* RbNaMg2P2 (P4mm), neutral phosphorus-site vacancy (VP) (site 1 of 2), cell size N_atoms = 24: mTASK largest spin moment on one atom 0.020 μB
* Cr3Si-type Nb3Rh, rhodium-site gold (AuRh), 12.5% Au doping: optB88-vdW density of states within about 0.4 eV of the Fermi level 1.000 states/eV per atom
* K2TlAsCl6 (R3), Rb substituting for K (site 1 of 2), 1 in 6: r²SCAN lattice constant a 7.621 Å, lattice constant c 18.66 Å, mean distance from the doped site to its 6 nearest neighbours 3.414 Å, change in volume per atom -0.251 %
* BaCuSn (P4/nmm), Sr substituting for Ba, 1 in 8: r²SCAN lattice constant a 4.736 Å, lattice constant c 7.646 Å, mean distance from the doped site to its 10 nearest neighbours 3.444 Å, change in volume per atom -1.127 %
* SrCuCo2F8(010) (Cmmm), 3.6 Å thick film: r²SCAN (remark: doubtful) magnetic moment 0.58 μB per atom
* Fe2Co2Ni (I4mm), (100) surface, 7.4 Å film: PBEsol mean distance to the nearest neighbour 2.372 Å, distance between the film's outermost nuclei 5.998 Å, shortest distance between two atoms 2.291 Å
* CrSi2-type niobium digermanide(0001), 9.0 Å thick film: HSE12 calculated band gap 0.00 eV; vs experiment: bulk NbGe2 (CrSi2 type, P6222): band gap 0 eV (metallic, no gap)
* NaLiSeO4 (I-4), N substituting for O, 25% N: evGW0@r²SCAN calculated widest gap near the Fermi level 4.771 eV, calculated gap between filled and empty levels 4.771 eV